r2SCAN+rVV10 shifted to the HSE06 gap predicts that C5H13Cl3N2Zn (P21) has a long-wavelength limit of the optical refractive index n∞ of 1.63, a high-frequency dielectric constant ε∞ of 2.64, a n(589 nm) of 1.64, a birefringence in the long-wavelength limit of 0.033, a birefringence at 589 nm of 0.036 and a νd of 56.